* titanium arsenide (Cmcm, orthorhombic): DFT (r2SCAN) a 3.640 Å, lattice parameter b 6.313 Å, c lattice constant 12.05 Å, density 5.891 g cm⁻³, mean nearest-neighbour (NN) spacing 2.561 Å, average distance from Ti to its 6 nearest neighbors 2.588 Å
* Pd3Sb2 (Ibam): DFT (r2SCAN) a 6.602 Å, lattice parameter b 10.91 Å, c lattice constant 5.314 Å
* stannite-type copper cadmium tin selenide, platinum dopant on a copper site, 1/8 substitution: DFT (r2SCAN) a 5.841 Å, c lattice constant 11.61 Å, mean dopant–neighbour distance over the 4 closest atoms 2.478 Å, relative change in mean atomic volume 0.777 %
* Ca3MoO6 (R-3, rhombohedral): hybrid DFT (HSE06) a 9.352 Å, c lattice constant 10.97 Å, density 3.744 g cm⁻³, mean nearest-neighbour (NN) spacing 2.032 Å, average distance from Mo to its 6 nearest neighbors 1.915 Å